| Compound | Symmetry | Functional | E_form [eV per atom] |
|---|---|---|---|
| BiMg₂N | R3̄m, no. 166 | DFT-r2SCAN | -0.6 |
| CuTe₄Y₅ | I4/m, no. 87 | r2SCAN+rVV10 | -1.3 |
| ScHf3N4 | Pm-3m | DFT-r2SCAN | -2.0 |
| BaSrZn | P4/nmm, no. 129 | r2SCAN+rVV10 | -0.1 |
| hexagonal antiperovskite Ba₃NSb | P6₃/mmc, no. 194 | rev-vdW-DF2 | -1.0 |
| CoIrO₆Sr₃ | R3̄c, no. 167 | DFT-r2SCAN | -2.2 |
| CuFO₃Ta | P1̄, no. 2 | r2SCAN+U | -2.5 |
| Ag7Sn | Fm-3m | r2SCAN+rVV10 | 0.0 |
| Cu₃SeTe₃V | R3m, no. 160 | DFT-r2SCAN | -0.4 |
| Tb2RhIr | Fm-3m | DFT-r2SCAN | -0.9 |
| rock salt TeY | - | r2SCAN+rVV10 | -1.5 |
| GeSe₄Zn₂ | I4̄2m, no. 121 | DFT-r2SCAN | -0.6 |
| SSc₂Si | Cmcm, no. 63 | DFT-r2SCAN | -1.5 |
| InSb₄Te₇ | P3̄m1, no. 164 | optB86b-vdW | -0.1 |
| Li₂MgSi | P4̄3m, no. 215 | DFT-r2SCAN | -0.3 |
| LaPr3Ga4O12 | Pm | DFT-r2SCAN | -2.9 |
| AsSe₂Y₃ | Immm, no. 71 | DFT-r2SCAN | -2.0 |
| tetragonal O₄ReTl | - | DFT-r2SCAN | -1.7 |
| CaCdSSe | P3m1, no. 156 | r2SCAN+rVV10 | -1.4 |
| ilmenite-type CuO₃V | R3̄, no. 148 | r2SCAN+rVV10 | -2.0 |
| ClCoSe | C2/m, no. 12 | r2SCAN+rVV10 | -0.6 |
| Cu3TaSe2S2 | Cmm2 | DFT-HSE06 | -0.7 |
| Ca12MgZn5 | Immm | DFT-r2SCAN | -0.1 |
| TbCrTeO6 | P-31c | r2SCAN+U | -2.4 |